Crystal & System & Functional & Remark & Result \\
\hline
pristine (100) surface of TiN & (ethylcyclopentadienyl)(pyrrolyl)ruthenium adsorbed on a full inhibitor layer of butanethiol (bound by BuSH → C4H9S* + ½ H2; 5.6 per nm²), less one molecule per cell,, 1.78 nm² cell & transition-state theory on optB88-vdW//r2SCAN+rVV10 & not checked against measurements; the reference layer relaxed to a lower form; with estimated vibrations & decadic logarithm of the molecular desorption rate constant in s⁻¹ at 150 °C 10.7; decadic logarithm of the molecular desorption rate constant in s⁻¹ at 250 °C 12.1; decadic logarithm of the molecular desorption rate constant in s⁻¹ at 350 °C 13.0 \\
pristine Ru(0001) & reaction RuO4 → RuO3* + O* at a full inhibitor layer of 1-octanethiol (bound by OctSH → C8H17S* + ½ H2; 5.7 per nm²), 1.57 nm² cell, gas at 10 Pa & transition-state theory on optB88-vdW//r2SCAN+rVV10 & not checked against measurements; from a constrained structure, not a true saddle; the adsorbed precursor is ionized, so this holds only at about one per cell; the inhibitors move aside, over an unknown barrier; the rate leaves out the wait in a deeper state, so may be far too fast; the top may be a constrained point on the way into the layer; with estimated vibrations & Arrhenius E$_a$ of the reaction from the adsorbed state at 250 °C 0.95 eV; common logarithm of the forward reaction rate coefficient (per second, from the adsorbed state) at 250 °C 2.9 \\
Ge(100)-2×1:H, with a single H on every dimer atom & reaction Ge-H* + Si2H6 → Ge-SiH2(SiH3)* + H2, 1.28 nm² cell, gas at 10 Pa & transition-state theory on HSE06-D3(BJ)//r2SCAN+rVV10 & not checked against measurements; other bonds change too & log10 of the desorption rate constant of the gaseous product in s⁻¹ at 250 °C 12.6 \\
wurtzite CoO(0001) with 5.7 bridging OH per nm² (a model of native cobalt oxide) & reaction O-H* + HfCp(NMe2)3 → O-Hf(NMe2)3* + CpH (HfCp(NMe2)3 = (cyclopentadienyl)tris(dimethylamido)hafnium), 1.40 nm² cell & r2SCAN+rVV10 & this method missed its lab check on barriers; a higher saddle may lie on the way; a lower path may exist & ΔE$_{TS}$ (vs. separated reactants) -0.84 eV \\
pristine Mo(110) & reaction C7H15F3NSi* → CH2* + C6H13F3NSi* at a full inhibitor layer of (dimethylamino)dimethyl(3,3,3-trifluoropropyl)silane (bound by SiMe2(C2H4CF3)(NMe2) → SiC7H15NF3* + ½ H2; 2.0 per nm²), 1.54 nm² cell & transition-state theory on r2SCAN+rVV10 & this method missed its lab check on layers' densities and losses; the reference surface relaxed to a lower form; with estimated vibrations & Arrhenius activation energy in the forward direction at 250 °C 0.32 eV; base-10 logarithm of the forward frequency factor in s⁻¹ at 250 °C 13.0; log10 k$_{fwd}$ (k$_{fwd}$ in s⁻¹) at 250 °C 10.0; log10 of the forward rate per site in s⁻¹ at 250 °C, ignoring the reverse reaction 10.0 \\
amorphous HfO2 surface model with OH at 6.7 nm⁻² and a bound Mo(CO)5 species produced from Mo(CO)6 with loss of CO & reaction Mo(CO)5* + H2 → Mo(CO)4(H2)* + CO, supercell area of 1.19 nm² & HSE06-D3(BJ)//r2SCAN+rVV10 & not checked against measurements; one patch of a glass that a learned potential made & ΔE$_r$ for forming the adsorbed products from the non-interacting reactants 0.57 eV; reaction energy between isolated reactants and isolated products 1.01 eV; by-product desorption energy 0.44 eV \\
pristine W(110) & reaction [C6H5O3P]H* + MoCl5 → [C6H5O3P]MoCl4* + HCl at a full inhibitor layer of phenylphosphonic acid (bound by PhPO3H2 → PC6H6O3* + ½ H2; 2.0 per nm²), 1.48 nm² cell & r2SCAN+rVV10 & not checked against measurements; the adsorbed precursor is ionized, so this holds only at about one per cell & reaction barrier from the adsorbed state 0.65 eV \\
SiOCH model surface of methylated a-SiO$_2$ (2.8 Si-CH$_3$/nm², 1.4 OH/nm²) & HCl adsorbed on a full inhibitor layer of acetic acid (bound by AcOH + OH* → C2H3O2* + H2O; 0.7 per nm²), 1.45 nm² cell & transition-state theory on HSE06-D3(BJ)//r2SCAN+rVV10 & r2SCAN+rVV10 missed its lab check on layers' densities and losses; one patch of a glass that a learned potential made; the slab may have a lower form & Arrhenius desorption activation energy of the intact molecule at 250 °C 0.31 eV; decadic logarithm of the molecular desorption rate constant in s⁻¹ at 150 °C 11.0; decadic logarithm of the molecular desorption rate constant in s⁻¹ at 250 °C 11.7; decadic logarithm of the molecular desorption rate constant in s⁻¹ at 350 °C 12.2; decadic logarithm of the molecular desorption rate constant in s⁻¹ at 450 °C 12.5 \\
β-Si$_3$N$_4$(0001) with Cl and NH coverages of 6.0 and 6.0 nm⁻² & reaction Cl* + RuO4 → RuO4Cl* (bound by one of its O in the place of that Cl), 1.50 nm² cell & r2SCAN+rVV10 & - & Ru–Cl separation at the saddle point for the bond that forms 2.70 Å; O–Si separation at the saddle point for the bond that forms 1.88 Å; d$_{TS}$(Cl–Si) of the bond cleaved in the reaction 2.59 Å; lower limit on the imaginary-mode wavenumber at the TS 109 cm-1; ZPE correction to E$_{TS}$ (reference: separated reactants) 0.00 eV \\
native oxide of molybdenum, modeled as amorphous MoO$_3$ with 4.1 OH per nm² & reaction O-H* + Ru(EtCp)2 → O-Ru(EtCp)* + EtCpH (Ru(EtCp)2 = bis(ethylcyclopentadienyl)ruthenium) at a full inhibitor layer of butanethiol (bound by BuSH + OH* → C4H9S* + H2O; 4.1 per nm²), less one molecule per cell,, 1.46 nm² cell & r2SCAN+rVV10 & not checked against measurements; one patch of a glass that a learned potential made; other bonds change too & reaction energy between isolated reactants and isolated products 0.13 eV \\
pristine Cu(111) & HfCl4 adsorbed on a full inhibitor layer of p-toluidine (bound by toluidine → C7H8N* + ½ H2; 4.0 per nm²), less one molecule per cell,, 1.48 nm² cell & r2SCAN+rVV10 & not checked against measurements; it binds more strongly between the inhibitors & molecular ΔE$_{ads}$ (negative for binding) -0.55 eV \\
bare Co(0001) & MoCl5 adsorbed on a full inhibitor layer of trimethoxy(propyl)silane (bound by Si(nPr)(OMe)3 → SiC6H15O3* + ½ H2; 1.4 per nm²), less one molecule per cell,, 1.47 nm² cell & transition-state theory on rev-vdW-DF2//r2SCAN+rVV10 & not checked against measurements; its electronic state is in doubt; with estimated vibrations & Arrhenius desorption activation energy of the intact molecule at 400 °C 4.12 eV; decadic logarithm of the molecular desorption rate constant in s⁻¹ at 250 °C -21.8; decadic logarithm of the molecular desorption rate constant in s⁻¹ at 400 °C -12.9; decadic logarithm of the molecular desorption rate constant in s⁻¹ at 550 °C -7.3 \\
model ruthenium native oxide, disordered RuO$_2$ on Ru(0001), OH density 3.8 per nm² & reaction O-H* + HfCpCl3 → O-Hf(C5H5)Cl2* + HCl (HfCpCl3 = trichloro(cyclopentadienyl)hafnium), 1.57 nm² cell & rev-vdW-DF2//r2SCAN+rVV10 & not checked against measurements; a structure isn't fully relaxed; its electronic state is in doubt; one patch of a glass that a learned potential made; other bonds change too & ΔE$_r$ for forming the adsorbed products from the non-interacting reactants -0.33 eV; by-product desorption energy 0.22 eV \\
amorphous WO$_3$ with 4.1 OH/nm² (native-oxide model for W) after O-H* + MoCl$_5$ → O-MoCl$_4$* + HCl & H2 adsorbed, 1.46 nm² cell & r2SCAN+rVV10 & one patch of a glass that a learned potential made; the precursor's own reaction is doubtful & shift in the slab cell's dipole moment caused by adsorption (positive end towards vacuum counted as positive) 0.00 e Å; zero-point energy (ZPE) contribution to the adsorption energy 0.02 eV; entropy of adsorption in the harmonic approximation at 250 °C and 1 bar -45 J/(mol K) \\
bare NiSi(010) slab cut from the Pnma cell with b as its shortest edge & reaction RuCp2 → Ru(C5H5)* + C5H5* (RuCp2 = bis(cyclopentadienyl)ruthenium), 1.13 nm² cell & rev-vdW-DF2//r2SCAN+rVV10 & r2SCAN+rVV10 missed its lab check on barriers; a higher saddle may lie on the way; a structure isn't fully relaxed; crowded by its periodic images; the path was followed in a higher electronic state; the slab has a lower form & ΔE$_{TS}$ (vs. separated reactants) -0.55 eV \\
amorphous Al$_2$O$_3$ film surface with an areal OH density of 7.2/nm² & reaction O-H* + MoCl5 → O-MoCl4* + HCl at a full inhibitor layer of acetylacetone (enol) (bound by Hacac + OH* → C5H7O2* + H2O; 3.6 per nm²), less one molecule per cell,, 1.11 nm² cell, gas at 10 Pa & transition-state theory on r2SCAN+rVV10 & not checked against measurements; a product has no bond to the surface, and might desorb; a surface atom is drawn up, over an unknown barrier; from a constrained structure, not a true saddle; one patch of a glass that a learned potential made; the slab has a lower form; the top may be a constrained point on the way into the layer; with estimated vibrations & lg(k$_{rev}$/s⁻¹), T = 400 °C 2.7 \\